- HfP2S6 (space group Fdd2), As substituting for P, 1 in 8: PET-MAD-S 1.6 (machine-learned potential) substitutional energy 1.04 eV
- MoBaO4 (space group C2/c, no. 15), Mo-site Ca, 1 in 4: HSE06 hybrid DFT (remark: doubtful: it includes the strain energy of another functional's geometry) substitutional energy 8.32 eV
- Mo3N2 (space group R-3m), C substituting for N, 1 in 14: r2SCAN meta-GGA substitutional energy 0.85 eV
- palmierite-type Nb2Ba3O8, Nb-site Ge, 1 in 4: MACE-MPA-0 (machine-learned potential) substitutional energy 4.20 eV
- ordered RbMg0.5Cd0.5F3 (space group P4/mmm, no. 123), Cd-site Zn, 1 in 4: GGA-PBEsol substitutional energy -0.58 eV
- ordered HfSSe0.25Te0.75 (space group P3m1, no. 156), Hf-site La (next to 3 S and 3 Se), 1 in 12: rVV10 substitutional energy -0.46 eV
- Fe2EuSi2 (space group I4/mmm, no. 139), Eu-site Hf, 1 in 5: r2SCAN meta-GGA (remark: doubtful: it relaxed to a cell whose proportions differ from the given one's by over 8%) substitutional energy -0.21 eV
- PtCo2Hf5 (space group Fmmm, no. 69), Co-site Ir, 1 in 8: SevenNet-0 (machine-learned potential) (remark: doubtful) substitutional energy -0.99 eV
- Sn2AuCo (space group P-3m1, no. 164), Co-site Ru, 1 in 9: GGA-PBEsol substitutional energy 0.36 eV
- AlMnV4 (space group P4/mmm, no. 123), vanadium-site Ti (next to 4 Al, 1 Mn and 9 V), 1 in 16: vdW-DF-cx (remark: doubtful: it includes the strain energy of another functional's geometry) substitutional energy -0.23 eV
- h-GaTe, Te-site Pt, 1 in 16: DFT-LDA (remark: doubtful: it includes the strain energy of another functional's geometry) substitutional energy 1.42 eV
- Hf3Si2 (space group P4/mbm, no. 127), Si-site Au, 1 in 12: r2SCAN meta-GGA substitutional energy 1.41 eV